First-principles data

Fm-3m Au(110) on F-43m SiGe(110) was studied in r2SCAN+rVV10, where its shortest distance across the interface equals 2.36 Å and its dipole-induced potential shift at the interface equals 0.0686 eV.